DFT results

According to DD-PBE0 on HSE06 geometries, substitutional carbon on the oxygen site paired with substitutional nitrogen on the oxygen site (CO–NO) in α-quartz SiO2 (charge 0, spin 1/2, about C1 symmetry, nucleus: Si with 3 O at 1.62 to 1.64 Å and 1 C at 1.86 Å, 1.86 Å from the atom with the most spin) has a N↑ − N↓ in the atom's Voronoi cell of 0.019 electrons.
At the DFT-HSE06 level, a vacancy (VSi) in Si-I (charge -1, spin 1/2, about C2v symmetry, nucleus: Si with 3 Si at 2.35 to 2.40 Å, with the most spin, mean of 2 alike) (remark: not the lowest state that a search found; the ground state is unsure) shows a N↑ − N↓ in the atom's Voronoi cell of 0.260 electrons, an integrated s spin density inside the atomic PAW sphere of 0.041 electrons and a net p-electron spin within the atom's projector augmented-wave sphere of 0.080 electrons.
According to DD-PBE0 on HSE06 geometries, tungsten in an interstitial position (W_i) in monoclinic HfO2 in P2_1/c (charge -1, spin 1/2, about C1 symmetry, nucleus: W with 5 O at 2.11 to 2.28 Å and 2 Hf at 2.55 to 2.58 Å, part of the defect and with the most spin) has a N↑ − N↓ in the atom's Voronoi cell of 0.708 electrons.
At the DFT-HSE06 level, substitutional boron on the silicon site (BSi) in beta-Si3N4 (charge 0, spin 1/2, about Cs symmetry, nucleus: Si with 4 N at 1.73 to 1.74 Å, 3.41 Å from the atom with the most spin, mean of 4 alike) shows a N↑ − N↓ in the atom's Voronoi cell of 0.000 electrons, a net p-electron spin within the atom's projector augmented-wave sphere of -0.001 electrons and a d contribution to the site's PAW-sphere spin magnetisation of 0.001 electrons.
According to DFT-HSE06, a carbon–silicon divacancy (VC–VSi) in 4H-SiC (4H polytype, charge 0, spin 1, on the hexagonal site of Si and the quasi-cubic site of C, about Cs symmetry, nucleus: Si with 4 C at 1.83 to 1.91 Å, 1.83 Å from the atom with the most spin, mean of 2 alike, the 2nd highest in isotropic coupling's size of 3 such) (remark: the ground state is unsure) has a N↑ − N↓ in the atom's Voronoi cell of 0.002 electrons, an integrated s spin density inside the atomic PAW sphere of -0.003 electrons, a net p-electron spin within the atom's projector augmented-wave sphere of -0.005 electrons and a d contribution to the site's PAW-sphere spin magnetisation of 0.007 electrons.
At the DFT-HSE06 level, substitutional boron on the silicon site paired with hydrogen in an interstitial position (B_Si–H_i) in orthorhombic Si2N2O in Cmc2_1 (charge +1, spin 1/2, about C1 symmetry, nucleus: Si with 1 O at 1.61 Å and 3 N at 1.70 to 1.82 Å, 1.82 Å from the atom with the most spin) shows a N↑ − N↓ in the atom's Voronoi cell of -0.003 electrons, an integrated s spin density inside the atomic PAW sphere of -0.003 electrons, a net p-electron spin within the atom's projector augmented-wave sphere of -0.008 electrons and a d contribution to the site's PAW-sphere spin magnetisation of 0.002 electrons.
At the DD-PBE0 on HSE06 geometries level, a vacancy on the oxygen sublattice (VO) in zircon-type HfSiO4 (charge -3, spin 1/2, about Cs symmetry, nucleus: Hf with 6 O at 2.20 to 2.74 Å, 1 Si at 2.53 Å and 1 Hf at 3.06 Å, with the most spin) (remark: the state is in doubt) shows a N↑ − N↓ in the atom's Voronoi cell of 0.365 electrons.
At the DD-PBE0 on HSE06 geometries level, the oxygen self-interstitial (O_i) in hexagonal La2O3 (charge +1, spin 1/2, about Ci symmetry, nucleus: La with 7 O at 2.29 to 2.73 Å, 2.58 Å from the atom with the most spin, mean of 2 alike) (remark: this charge is never the stable one) shows a N↑ − N↓ in the atom's Voronoi cell of -0.001 electrons.
According to PBEsol on HSE06 geometries, substitutional nitrogen on the oxygen site (NO) in rutile SnO2 (charge +1, spin 1, about Cs symmetry, nucleus: Sn with 6 O at 2.05 to 2.10 Å, 4.83 Å from the atom with the most spin) (remark: this charge is never the stable one) has a N↑ − N↓ in the atom's Voronoi cell of 0.000 electrons.
At the r²SCAN on HSE06 geometries level, a vacancy of Al next to interstitial H in wurtzite AlN in P63mc (charge -1, spin 1/2, about Cs symmetry, nucleus: N with 4 Al at 1.89 to 1.90 Å, 2.88 Å from the atom with the most spin) shows a N↑ − N↓ in the atom's Voronoi cell of 0.039 electrons.
At the r²SCAN on HSE06 geometries level, the phosphorus self-interstitial (P_i) in zinc-blende InP (charge +2, spin 1/2, about C3v symmetry, nucleus: P with 3 P at 2.34 Å and 3 In at 2.91 Å, part of the defect and with the most spin) (remark: this charge is never the stable one) shows a N↑ − N↓ in the atom's Voronoi cell of 0.480 electrons.
At the DFT-HSE06 level, B on Ge's site next to a vacancy of Si in zinc-blende SiGe in F-43m (an ordered alloy, charge -1, spin 1, about C3v symmetry, nucleus: Si with 4 Ge at 2.40 to 2.41 Å, 6.17 Å from the atom with the most spin, mean of 3 alike) (remark: the ground state is unsure) shows a N↑ − N↓ in the atom's Voronoi cell of 0.012 electrons, an integrated s spin density inside the atomic PAW sphere of 0.001 electrons and a net p-electron spin within the atom's projector augmented-wave sphere of 0.004 electrons.